First-principles data

According to DFT (r2SCAN), hexagonal Re₃B₄(0001) surface in P6₃/mmc, No. 194 has an electron work function of 4.42 eV.

According to DFT (r2SCAN), Cu15Si4 in I-43d has a G of 63 GPa and a Young's modulus E of 168 GPa.

At the DD-RSH-CAM level, wurtzite AlP in P63mc shows an offset of the lowest direct gap above the band gap calculated with DD-RSH-CAM of 0.53 eV.

According to hybrid DFT (HSE06), triclinic MgSiO₃ in P-1, No. 2 has a theoretical band-gap energy of 5.79 eV. In the lab, MgSiO3 (enstatite, Pbca) shows a band gap of 8.8 eV (300 K, normal-incidence specular reflectance).

At the DFT (r2SCAN) level, tetragonal ReNd₂O₅ in I4/m, No. 87 shows a heat of formation of -3.02 eV/atom.

According to DFT (r2SCAN), tetragonal AlNi₂Si(103) surface in P4/mmm, No. 123 (spin-paired calculation) has a surface energy of 1.62 J/m^2.

At the DFT (r2SCAN) level, trigonal Al₃Ni₂Si in P-3m1, No. 164 shows a theoretical density of 3.95 g/cc, an energy above the lowest-energy combination of other phases of 203 meV per atom, an E_coh per atom of 4.45 eV/atom and a density of states at the Fermi level of 0.40 per eV per atom.

According to the study of doping limits (r2SCAN+rVV10, against HSE06's band edges), monoclinic Ga₄SbAsP₂ in Pc, No. 7 has an EC − EF at the n-type doping limit of -0.08 eV and a p-type Fermi level limit above Ev of -0.91 eV.

According to r2SCANh, triclinic ZrGa₆ZnCu₁₆B₈S₃₂ in P1, No. 1 has a theoretical band-gap energy of 1.33 eV.

At the r2SCAN+rVV10 level, monoclinic In₅Ge₄Se₁₄ in C2/m, No. 12 shows a G of 16 GPa and a Young's modulus E of 42 GPa.

At the DFT (r2SCAN) level, tetragonal ReTaZnON₃ in P-4m2, No. 115 shows a heat of formation of -0.97 eV/atom.

According to r2SCAN+U, orthorhombic VFeO₄(011) surface in Cmcm, No. 63 has a surface energy of 0.58 J/m^2.